First-principles data

an As3Ba2La4N2(101) slab (#139) (4.8 Å film) was studied in HSE06 (remark: doubtful: it includes the strain energy of another functional's geometry), where its surface formation energy equals 0.55 J/m2. an AsCrRh(10-10) slab (#189) (16.6 Å film) was studied in AM05 (remark: not the ground state; doubtful: it includes the strain energy of another functional's geometry), where its surface formation energy equals 1.64 J/m2.